Task: estimate the r2SCAN meta-GGA result for SrMgAuSi2 (I-4m2, no. 119).
Answer: room-temperature resistivity 13.5 μΩ cm

Task: estimate the r2SCAN meta-GGA result for ZrNbMoCu (F-43m).
Answer: room-temperature resistivity 29.2 μΩ cm

Task: estimate the DFT (PBEsol) result for IrRh3 (Cmmm).
Answer: room-temperature resistivity 5.2 μΩ cm

Task: estimate the r2SCAN meta-GGA result for Ba2Pt (R-3m, no. 166).
Answer: room-temperature resistivity 22.3 μΩ cm

Task: estimate the DFT (PBEsol) result for Cu6MgAl (P-6m2, no. 187).
Answer: room-temperature resistivity 5.0 μΩ cm

Task: estimate the r2SCAN meta-GGA result for MgRhCu2 (I-4m2, no. 119).
Answer: room-temperature resistivity 7.8 μΩ cm

Task: estimate the r2SCAN meta-GGA result for CoAuSn4 (P4/mmm, no. 123).
Answer: room-temperature resistivity 18.5 μΩ cm

Task: estimate the DFT (PBEsol) result for Ta3W (Immm, no. 71).
Answer: room-temperature resistivity 10.7 μΩ cm

Task: estimate the r2SCAN meta-GGA result for Y2GaTe (R-3m, no. 166) (fixed La2GaTe cell).
Answer: room-temperature resistivity 87.7 μΩ cm

Q: What does r2SCAN meta-GGA give for Ta3Ru (Fm-3m, no. 225)?
A: The room-temperature resistivity is 9.3 μΩ cm.

Q: What does r2SCAN meta-GGA give for Zr4NiSn (I422) (remark: doubtful)?
A: The room-temperature resistivity is 156.4 μΩ cm.

Task: estimate the r2SCAN meta-GGA result for WMoRu5Cu (Amm2, no. 38) (fixed WMoRu5Ag cell).
Answer: room-temperature resistivity 35.9 μΩ cm

Q: What does DFT (PBEsol) give for ScIrPtSn (I-4m2)?
A: The room-temperature resistivity is 27.6 μΩ cm.

Task: estimate the DFT (PBEsol) result for SrMgZn (P4/nmm, no. 129).
Answer: room-temperature resistivity 16.5 μΩ cm

Q: What does DFT (PBEsol) give for Mg3TiAg4 (P4/mmm, no. 123)?
A: The room-temperature resistivity is 19.6 μΩ cm.

Q: What does DFT (PBEsol) give for hcp Sn (P63/mmc) (remark: doubtful)?
A: The room-temperature resistivity is 13.2 μΩ cm.
In the lab, Sn (I41/amd) shows a resistivity of 11.4 μΩ cm (average value).

Q: What does DFT (PBEsol) give for ScZr2N3 (Immm)?
A: The room-temperature resistivity is 11.4 μΩ cm.

Q: What does DFT (PBEsol) give for CaLu2Ru (P4/mmm, no. 123) (fixed CaY2Ru cell)?
A: The room-temperature resistivity is 12.2 μΩ cm.

Q: What does DFT (PBEsol) give for HfAg2 (P6/mmm)?
A: The room-temperature resistivity is 19.9 μΩ cm.

Q: What does DFT (PBEsol) give for TiNbRh4Al2 (Pmm2, no. 25) (fixed TiNbCo4Al2 cell)?
A: The room-temperature resistivity is 51.0 μΩ cm.

Task: estimate the r2SCAN meta-GGA result for TiAg (P-3m1) (4 + 4 superlattice).
Answer: room-temperature resistivity 43.2 μΩ cm

Task: estimate the r2SCAN meta-GGA result for Pd2AgAl (P4/mmm, no. 123).
Answer: room-temperature resistivity 4.5 μΩ cm

Task: estimate the DFT (PBEsol) result for Sc3IrGa5 (P-62m, no. 189).
Answer: room-temperature resistivity 26.7 μΩ cm

Q: What does DFT (PBEsol) give for NbW2Mo (Fm-3m)?
A: The room-temperature resistivity is 5.1 μΩ cm.